First-principles data

Calculations on mobile holes (h⁺) in tetragonal perovskite lead titanium oxide with HSE06 with spin–orbit coupling yield a highest power factor over relaxation time (300 K) of 6.7 ×10¹⁰ W/(m K² s), a highest power factor over relaxation time (600 K) of 18 ×10¹⁰ W/(m K² s) and a highest power factor over relaxation time (900 K) of 33 ×10¹⁰ W/(m K² s). Calculations on monoclinic CuAl2CrTi2S8 (space group Cm, no. 8) with r²SCAN (remark: may be too low, without LO-TO splitting) yield a highest phonon frequency of 454 cm-1. Calculations on triclinic strontium bismuth vanadium oxide SrBiVO5 (space group P-1, no. 2) with r²SCAN (remark: without LO-TO splitting) yield a highest zone-center phonon frequency of 885 cm⁻¹. With HSE06 with spin–orbit coupling, we obtain for rhombohedral potassium yttrium telluride KYTe2 (space group R-3m, no. 166) a undoped conductivity over relaxation time (a, 900 K) of 0.00036 ×10¹⁸ per Ω m s and a undoped conductivity over relaxation time (c, 900 K) of 0.00010 ×10¹⁸ per Ω m s. With r²SCAN, we obtain for triclinic FeSi4P4 (space group P1, no. 1) (at 600 K) a frequency below which heat is carried (50%) of 110 cm-1 and a frequency below which heat is carried (90%) of 207 cm-1. With r²SCAN, we obtain for tetragonal intermetallic Ti5Ru4Rh (space group P4/mmm, no. 123) a resistivity at 300 K (a) of 19 μΩ cm and a resistivity at 300 K (c) of 27 μΩ cm. With r²SCAN, we obtain for TiCu2P2 (space group P-3m1) a plasma energy of 2.5 eV, a root mean square Fermi speed of 0.44 ×10⁶ m/s, a states of both spins at Fermi level of 0.18 per eV per atom, an electron phonon coupling lambda of 0.13, a transport electron phonon coupling of 0.17 and a phonon energy below which half of the transport coupling lies of 21 meV. Calculations on Lu3AlO6 (space group Cmc21) with r²SCAN (remark: signs depend on the cell's orientation) yield an ions' part of the Pockels coefficient (r33) of 0.89 pm/V, an ions' part of the Pockels coefficient (r23) of -0.84 pm/V, an ions' part of the Pockels coefficient (r51) of -0.62 pm/V, an ions' part of the Pockels coefficient (r13) of -0.13 pm/V and an ions' part of the Pockels coefficient (r42) of -0.15 pm/V.